First-principles data

| Crystal | Case | Functional | Remark | Result |
|---|---|---|---|---|
| bare Cu(111) surface | reaction RuCpEt(CO)2 → Ru(C5H5)(CO)2* + Et* (RuCpEt(CO)2 = dicarbonyl(cyclopentadienyl)(ethyl)ruthenium), surface cell area 0.88 nm², p = 10 Pa | transition-state theory on optB88-vdW//r2SCAN+rVV10 | r2SCAN+rVV10 missed its lab check on sticking probabilities; a lower path may exist; the saddle may be that of another motion | base-10 logarithm of the unimolecular rate constant from the adsorbed state in s⁻¹ at 250 °C 3.9; log10(k_rev/s⁻¹) at 250 °C 0.0; log10 of the gross forward rate per site in s⁻¹ at 250 °C, not corrected for the reverse reaction -2.1 |
| bare W(110) | reaction SiH(NMe2)3 → SiH(NMe2)2* + NMe2* (SiH(NMe2)3 = tris(dimethylamino)silane) at a full inhibitor layer of butanethiol (bound by BuSH → C4H9S* + ½ H2; 6.1 per nm²), less one molecule per cell,, 1.48 nm² cell, gas at 10 Pa | transition-state theory on rev-vdW-DF2//r2SCAN+rVV10 | not checked against measurements; from a constrained structure, not a true saddle; the inhibitors move aside, over an unknown barrier; the reference layer relaxed to a lower form; with estimated vibrations | base-10 logarithm of the unimolecular rate constant from the adsorbed state in s⁻¹ at 250 °C -35.5 |
| non-crystalline HfO₂ with an areal fluorine density of 6.7 atoms nm⁻² | reaction F* + MoO2Cl2 → MoO2FCl2* (bound by one of its O in the place of that F), surface cell area 1.19 nm², p = 10 Pa | transition-state theory on ωB97M-V//r2SCAN+rVV10 | r2SCAN+rVV10 missed its lab check on sticking probabilities; a lower path may exist; includes a rearrangement of the surface; one patch of a glass that a learned potential made; the slab has a lower form; with estimated vibrations | base-10 logarithm of the unimolecular rate constant from the adsorbed state in s⁻¹ at 250 °C 1.9 |
| bare Ru(0001) surface | reaction [C2H5O]* + HfCl4 → Cl* + [C2H5O]HfCl3 at a full inhibitor layer of ethanol (bound by EtOH → C2H5O* + ½ H2; 5.7 per nm²), surface cell area 1.57 nm², p = 10 Pa | transition-state theory on rev-vdW-DF2//r2SCAN+rVV10 | not checked against measurements; a lower path may exist; from a constrained structure, not a true saddle; the top may be a constrained point on the way into the layer; with estimated vibrations | base-10 logarithm of the unimolecular rate constant from the adsorbed state in s⁻¹ at 250 °C 9.0 |
| bare TiN(100) | reaction [C5H7O2]* + Mo(CO)6 → [C5H7O2]Mo(CO)5* + CO at a full inhibitor layer of acetylacetone (enol) (bound by Hacac → C5H7O2* + ½ H2; 3.4 per nm²), 1.78 nm² cell, gas at 10 Pa | transition-state theory on rev-vdW-DF2//r2SCAN+rVV10 | not checked against measurements; from a constrained structure, not a true saddle; its electronic state is in doubt; with estimated vibrations | base-10 logarithm of the unimolecular rate constant from the adsorbed state in s⁻¹ at 250 °C -30.4 |
| non-crystalline Al₂O₃ with an areal fluorine density of 7.2 atoms nm⁻² | reaction [C5H15NSi]* + HfCl4 → [C5H15NSi]·HfCl4 at a full inhibitor layer of (dimethylamino)trimethylsilane (bound by SiMe3(NMe2) → SiMe3(NMe2)*; 0.9 per nm²), surface cell area 1.11 nm², p = 10 Pa | transition-state theory on ωB97M-V//r2SCAN+rVV10 | not checked against measurements; one patch of a glass that a learned potential made; the slab has a lower form; with estimated vibrations | base-10 logarithm of the unimolecular rate constant from the adsorbed state in s⁻¹ at 250 °C -13.4 |
| amorphous Si3N4 with 4.3 NH2 and 4.3 NH per nm² | reaction N-[C3H7Cl2Si]* + MoO2Cl2 → N-MoOCl2(O[C3H7Cl2Si])* at a full inhibitor layer of trichloro(propyl)silane (bound by Si(nPr)Cl3 + H* → SiC3H7Cl2* + HCl; 2.6 per nm²), 1.16 nm² cell, gas at 10 Pa | transition-state theory on rev-vdW-DF2//r2SCAN+rVV10 | not checked against measurements; its edge-sharing tetrahedra may be unusually reactive; one patch of a glass that a learned potential made; the slab has a lower form; the top may be a constrained point on the way into the layer; with estimated vibrations | base-10 logarithm of the unimolecular rate constant from the adsorbed state in s⁻¹ at 400 °C -5.3 |
| amorphous SiO₂ with 4.1 OH per 100 Å² of surface | reaction O-H* + CoCp(CO)2 → O-Co(CO)2* + CpH (CoCp(CO)2 = dicarbonyl(cyclopentadienyl)cobalt) at a full inhibitor layer of acetic acid (bound by AcOH + OH* → C2H3O2* + H2O; 3.4 per nm²), surface cell area 1.45 nm², p = 10 Pa | transition-state theory on optB88-vdW//r2SCAN+rVV10 | not checked against measurements; from a constrained structure, not a true saddle; one patch of a glass that a learned potential made; the slab has a lower form; with estimated vibrations | base-10 logarithm of the unimolecular rate constant from the adsorbed state in s⁻¹ at 250 °C -12.5 |